Calculated properties

Formula & System & Theory & Remark & Change in adsorption energy from the clean surface (positive if weaker) [eV] \\
\hline
Mo(N(CH3)2)4 adsorbed on Mo(110) precovered with 4.6 NH per nm² & A = 1.75 nm² & optB88-vdW//rev-vdW-DF2 & the same calculation in rev-vdW-DF2 missed its lab check on clean surfaces; an adsorbed state may be short-lived & 1.05 \\
CHOH on O/Ru(0001) at an O precoverage of 3.9 atoms/nm² & A = 1.02 nm² & r2SCAN+rVV10//rev-vdW-DF2 & the same calculation in rev-vdW-DF2 missed its lab check on clean surfaces; an adsorbed state may be short-lived & -0.02 \\
Ni(Me-amd) adsorbed on Al/Ni-terminated NiAl(110) precovered with 4.9 CN per nm² & 1.64 nm² cell, Me-amd: N,N'-dimethylacetamidinate & optB88-vdW//rev-vdW-DF2 & the same calculation in rev-vdW-DF2 missed its lab check on clean surfaces; the clean surface's cell may differ in width; it binds differently on the clean surface & -0.68 \\
Rh(CH₂CHCH₂)₃ on O/Rh(111) at an O precoverage of 10.2 atoms/nm² & A = 1.57 nm² & rev-vdW-DF2 & this method missed its lab check on clean surfaces; it may split as it lands & -0.03 \\